First-principles data

crystal  space group  method  result
RhIn6Bi2  P-62m  r2SCAN+rVV10  4d-projected electron count per Rh site in the occupied bands 8.5; centre of gravity of the occupied Rh 4d states with respect to the Fermi energy -2.47 eV; 5s-projected electron count per In site in the occupied bands 1.3; centre of gravity of the occupied In 5s states with respect to the Fermi energy -4.94 eV; 5p-projected electron count per In site in the occupied bands 1.7; 6s-projected electron count per Bi site in the occupied bands 1.7
RhNi9Cr2  P4/mmm, No. 123  DFT-r2SCAN  3d-projected electron count per Cr site in the occupied bands 5.2; centre of gravity of the occupied Cr 3d states with respect to the Fermi energy -1.90 eV; 3d-projected electron count per Ni site in the occupied bands 8.8; centre of gravity of the occupied Ni 3d states with respect to the Fermi energy -2.27 eV; 4d-projected electron count per Rh site in the occupied bands 8.4; centre of gravity of the occupied Rh 4d states with respect to the Fermi energy -3.33 eV
RbH2SI  Pmma, No. 51  r2SCAN+rVV10  4p-projected electron count per Rb site in the occupied bands 6.0; occupied Rb 4p band center relative to the valence band maximum -9.73 eV; 1s-projected electron count per H site in the occupied bands 0.6; occupied H 1s band center relative to the valence band maximum -5.18 eV; 3p-projected electron count per S site in the occupied bands 4.5; 5p-projected electron count per I site in the occupied bands 5.7
PdMnLaSi2  I-4m2, No. 119  DFT-r2SCAN  4d-projected electron count per Pd site in the occupied bands 9.2; centre of gravity of the occupied Pd 4d states with respect to the Fermi energy -3.74 eV; 3p-projected electron count per Si site in the occupied bands 3.1; centre of gravity of the occupied Si 3p states with respect to the Fermi energy -3.12 eV
Y4Ir2In5  P2/m  DFT-r2SCAN  5p-projected electron count per In site in the occupied bands 2.1; centre of gravity of the occupied In 5p states with respect to the Fermi energy -2.44 eV
Ag2PdRhBa8  P2/m, No. 10  DFT-r2SCAN  5p-projected electron count per Ba site in the occupied bands 6.0; centre of gravity of the occupied Ba 5p states with respect to the Fermi energy -14.42 eV; 4d-projected electron count per Rh site in the occupied bands 9.1; centre of gravity of the occupied Rh 4d states with respect to the Fermi energy -1.84 eV; 4d-projected electron count per Pd site in the occupied bands 9.7; centre of gravity of the occupied Pd 4d states with respect to the Fermi energy -2.92 eV
AgK2AsO4  I-4, No. 82  DFT-r2SCAN  3p-projected electron count per K site in the occupied bands 6.0; occupied K 3p band center relative to the valence band maximum -12.84 eV; 4d-projected electron count per Ag site in the occupied bands 9.9; occupied Ag 4d band center relative to the valence band maximum -1.83 eV; 4s-projected electron count per As site in the occupied bands 0.5; occupied As 4s band center relative to the valence band maximum -8.70 eV
GaInCa6  I4/mmm, No. 139  DFT-r2SCAN  4p-projected electron count per Ga site in the occupied bands 3.0; centre of gravity of the occupied Ga 4p states with respect to the Fermi energy -1.36 eV
Ga5Pt2Ca  Immm, No. 71  DFT-r2SCAN  5d-projected electron count per Pt site in the occupied bands 9.0; centre of gravity of the occupied Pt 5d states with respect to the Fermi energy -4.07 eV; 4s-projected electron count per Ga site in the occupied bands 1.1; centre of gravity of the occupied Ga 4s states with respect to the Fermi energy -6.70 eV; 4p-projected electron count per Ga site in the occupied bands 2.2; centre of gravity of the occupied Ga 4p states with respect to the Fermi energy -3.95 eV
ZnLuCsTe2Se  Cmcm, No. 63  r2SCAN+rVV10  5p-projected electron count per Cs site in the occupied bands 6.0; occupied Cs 5p band center relative to the valence band maximum -8.55 eV; 5d-projected electron count per Lu site in the occupied bands 2.0; 4f-projected electron count per Lu site in the occupied bands 14; occupied Lu 4f band center relative to the valence band maximum -4.95 eV; 3d-projected electron count per Zn site in the occupied bands 10
Al4Ni2GdCa  Amm2, No. 38  DFT-r2SCAN  3p-projected electron count per Al site in the occupied bands 2.4; centre of gravity of the occupied Al 3p states with respect to the Fermi energy -2.79 eV
ThK5F9  Cmc21, No. 36  DFT-r2SCAN  2p-projected electron count per F site in the occupied bands 5.7; occupied F 2p band center relative to the valence band maximum -1.28 eV
Sc2S3  Pnma, No. 62  DFT-r2SCAN  3d-projected electron count per Sc site in the occupied bands 1.6; 3p-projected electron count per S site in the occupied bands 4.8; occupied S 3p band center relative to the valence band maximum -2.40 eV
C12H8Cl5NO  P-1, No. 2  r2SCAN+rVV10  2p-projected electron count per C site in the occupied bands 2.6; occupied C 2p band center relative to the valence band maximum -5.29 eV; 1s-projected electron count per H site in the occupied bands 0.6; occupied H 1s band center relative to the valence band maximum -5.78 eV; 2p-projected electron count per O site in the occupied bands 4.7; occupied O 2p band center relative to the valence band maximum -4.38 eV
V2MnRh3  Cmmm  DFT-r2SCAN  3d-projected electron count per V site in the occupied bands 3.8; centre of gravity of the occupied V 3d states with respect to the Fermi energy -2.19 eV; 3d-projected electron count per Mn site in the occupied bands 5.5; centre of gravity of the occupied Mn 3d states with respect to the Fermi energy -2.82 eV; 4d-projected electron count per Rh site in the occupied bands 8.3; centre of gravity of the occupied Rh 4d states with respect to the Fermi energy -3.08 eV
ZnNiTe  R3m  r2SCAN+rVV10  5p-projected electron count per Te site in the occupied bands 4.5; centre of gravity of the occupied Te 5p states with respect to the Fermi energy -3.12 eV
IrSnCa2O6  P21/c, No. 14  DFT-r2SCAN  5s-projected electron count per Sn site in the occupied bands 0.6; occupied Sn 5s band center relative to the valence band maximum -8.06 eV; 5p-projected electron count per Sn site in the occupied bands 0.9; occupied Sn 5p band center relative to the valence band maximum -5.62 eV; 5d-projected electron count per Ir site in the occupied bands 6.7; occupied Ir 5d band center relative to the valence band maximum -3.30 eV
In3Au2Ca3  P-62m, No. 189  DFT-r2SCAN  5d-projected electron count per Au site in the occupied bands 9.8; centre of gravity of the occupied Au 5d states with respect to the Fermi energy -4.89 eV; 5s-projected electron count per In site in the occupied bands 1.4; centre of gravity of the occupied In 5s states with respect to the Fermi energy -5.28 eV; 5p-projected electron count per In site in the occupied bands 2.6; centre of gravity of the occupied In 5p states with respect to the Fermi energy -2.14 eV
GaLa2Se  Cmcm, No. 63  r2SCAN+rVV10  4p-projected electron count per Ga site in the occupied bands 2.2; centre of gravity of the occupied Ga 4p states with respect to the Fermi energy -1.40 eV; 4p-projected electron count per Se site in the occupied bands 4.5; centre of gravity of the occupied Se 4p states with respect to the Fermi energy -4.26 eV
C16H20Cl2N4O4  C2, No. 5  r2SCAN+rVV10  2p-projected electron count per C site in the occupied bands 2.7; occupied C 2p band center relative to the valence band maximum -4.80 eV; 1s-projected electron count per H site in the occupied bands 0.6; occupied H 1s band center relative to the valence band maximum -6.18 eV; 2p-projected electron count per O site in the occupied bands 4.9; occupied O 2p band center relative to the valence band maximum -3.96 eV
C26H18Cl2N2Pd  P-1, No. 2  r2SCAN+rVV10  2p-projected electron count per C site in the occupied bands 2.8; occupied C 2p band center relative to the valence band maximum -5.03 eV; 3p-projected electron count per Cl site in the occupied bands 5.6; occupied Cl 3p band center relative to the valence band maximum -1.85 eV
LaMnIn4  Pmma  DFT-r2SCAN  5d-projected electron count per La site in the occupied bands 2.2; centre of gravity of the occupied La 5d states with respect to the Fermi energy -2.09 eV; 4f-projected electron count per La site in the occupied bands 0.2; centre of gravity of the occupied La 4f states with respect to the Fermi energy -1.20 eV; 3d-projected electron count per Mn site in the occupied bands 5.7; centre of gravity of the occupied Mn 3d states with respect to the Fermi energy -2.88 eV
In6Mg5Sc  Immm, No. 71  DFT-r2SCAN  3d-projected electron count per Sc site in the occupied bands 2.0; centre of gravity of the occupied Sc 3d states with respect to the Fermi energy -1.53 eV; 5s-projected electron count per In site in the occupied bands 1.4; centre of gravity of the occupied In 5s states with respect to the Fermi energy -5.57 eV; 5p-projected electron count per In site in the occupied bands 2.7; centre of gravity of the occupied In 5p states with respect to the Fermi energy -2.93 eV
Rb3YSb2Se6  C2/m  r2SCAN+rVV10  4p-projected electron count per Rb site in the occupied bands 6.0; occupied Rb 4p band center relative to the valence band maximum -11.06 eV; 4d-projected electron count per Y site in the occupied bands 1.7; 5s-projected electron count per Sb site in the occupied bands 2.0; occupied Sb 5s band center relative to the valence band maximum -7.86 eV; 5p-projected electron count per Sb site in the occupied bands 2.3
SrNi2Fe(PO4)3  Imma  r2SCAN+U  2p-projected electron count per O site in the occupied bands 5.1; occupied O 2p band center relative to the valence band maximum -3.29 eV
C19H16O2  P21  r2SCAN+rVV10  2p-projected electron count per C site in the occupied bands 2.8; occupied C 2p band center relative to the valence band maximum -4.71 eV; 1s-projected electron count per H site in the occupied bands 0.7; occupied H 1s band center relative to the valence band maximum -5.61 eV; 2p-projected electron count per O site in the occupied bands 4.5; occupied O 2p band center relative to the valence band maximum -3.79 eV
Cr3Ba5O13  P21, No. 4  r2SCAN+U  5p-projected electron count per Ba site in the occupied bands 5.9; occupied Ba 5p band center relative to the valence band maximum -12.08 eV; 3d-projected electron count per Cr site in the occupied bands 3.9; occupied Cr 3d band center relative to the valence band maximum -5.52 eV; 2p-projected electron count per O site in the occupied bands 4.9; occupied O 2p band center relative to the valence band maximum -4.06 eV
LiBF4  P3121, No. 152  DFT-r2SCAN  2p-projected electron count per B site in the occupied bands 0.8; occupied B 2p band center relative to the valence band maximum -4.07 eV; 2p-projected electron count per F site in the occupied bands 5.6; occupied F 2p band center relative to the valence band maximum -1.76 eV
InRh4Sc3  R-3m, No. 166  DFT-r2SCAN  3d-projected electron count per Sc site in the occupied bands 1.8; centre of gravity of the occupied Sc 3d states with respect to the Fermi energy -2.74 eV; 4d-projected electron count per Rh site in the occupied bands 8.4; centre of gravity of the occupied Rh 4d states with respect to the Fermi energy -2.85 eV; 5s-projected electron count per In site in the occupied bands 1.2; centre of gravity of the occupied In 5s states with respect to the Fermi energy -6.67 eV
NbLi3O4  C2/m, No. 12  DFT-r2SCAN  4d-projected electron count per Nb site in the occupied bands 2.6; occupied Nb 4d band center relative to the valence band maximum -3.71 eV; 2p-projected electron count per O site in the occupied bands 5.1; occupied O 2p band center relative to the valence band maximum -2.00 eV
C8H18Cl3O5Pr  P-1, No. 2  r2SCAN+rVV10  2p-projected electron count per O site in the occupied bands 4.5; occupied O 2p band center relative to the valence band maximum -3.87 eV; 3p-projected electron count per Cl site in the occupied bands 5.6; occupied Cl 3p band center relative to the valence band maximum -0.85 eV
GaSrTeO6  P-31c, No. 163  DFT-r2SCAN  5p-projected electron count per Te site in the occupied bands 1.2; centre of gravity of the occupied Te 5p states with respect to the Fermi energy -4.74 eV; 2p-projected electron count per O site in the occupied bands 5.0; centre of gravity of the occupied O 2p states with respect to the Fermi energy -2.01 eV